Calculated properties

With r2SCAN meta-GGA, we obtain for GeSb2S4 [R-3m] a density of states within about 0.2 eV of the Fermi level of 0.394 states/eV per atom.
With SevenNet-0 (machine-learned potential), we obtain for CuInAl [F-43m] (on the lattice of AuInAl) (remark: without LO-TO splitting) a highest zone-center phonon frequency of 132 cm-1.
With PET-MAD-S 1.6 (machine-learned potential), we obtain for alpha-germanium nitride (at 16 GPa) a volume of 11.4 Å³/atom.
Calculations on monoclinic ZrHfSe4 [C2/m, monoclinic] (+1.5% biaxial strain in the (100) plane, other dimensions held) with HSE06@PBE (remark: doubtful: the step to a band edge, which was taken from another method's bands, may not hold here) yield a calculated band gap of 1.03 eV.
With r2SCAN+D4, we obtain for a sheet of BiSbSe3 (remark: doubtful) an electron affinity of 4.97 eV.
With PET-OMat-S (machine-learned potential), we obtain for Ge2BiSb3Te8 [Cm] a bulk modulus of 31 GPa.
Calculations on YScInN3 [C2/m] (C2/m order with 57% unlike pairs) with PET-OMAD-S (machine-learned potential) yield an energy relative to the C2/m order with 71% unlike pairs of -12.45 meV/atom.
Calculations on monoclinic Sn8Pb2Se5Te5 [Cm, monoclinic] (-1.6% biaxial strain in the (001) plane) with PET-MAD-S 1.6 (machine-learned potential) yield a volume of 30.3 Å³/atom.
With DFT (PBE), we obtain for orthorhombic MgSrOTe [Cmcm, orthorhombic] a density of 4.521 g/cm³, a mean distance to the nearest neighbour of 2.408 Å, a lattice constant a of 4.378 Å, a lattice constant b of 13.77 Å, a lattice constant c of 6.228 Å and a mean distance from the Mg site to its 2 nearest neighbours of 1.934 Å.
Calculations on Zr2NTe [Pmm2] (-1.5% biaxial strain in the (100) plane) with PET-OMAD-S (machine-learned potential) yield a volume of 17.6 Å³/atom.
With r2SCAN+D3(BJ)-ATM, we obtain for hexagonal tungsten disulfide [P63/mmc, hexagonal] a calculated band gap of 1.17 eV. In the lab, it shows a band gap of 1.4 eV (2H, bulk, indirect).
With DFT (PBEsol), we obtain for cubic neodymium hexaboride [Pm-3m, cubic] a density of 5.017 g/cm³, a mean distance to the nearest neighbour of 1.835 Å, a lattice constant a of 4.106 Å and a mean distance from the Nd site to its 24 nearest neighbours of 3.016 Å. Experiment gives NdB6 (Pm-3m) a density of 4.95 g/cm³ (cubic, theoretical density from lattice) and a = 4.126 Å (CaB6 type, single crystal, X-ray diffraction).